1. β-Si3N4 (P63/m), Si on N's site next to a vacancy of N, charge +2, C1 symmetry: PBEsol at r2SCAN's lattice Si-N bond distance at the defect site 1.929 Å